First-principles data

[TM] rhombohedral AlAs7Ga5In in R3m, neutral As vacancy (site 5 of 7), 42-atom simulation cell (remark: doubtful): calculated widest DOS gap near the Fermi level E_F = 0.533 eV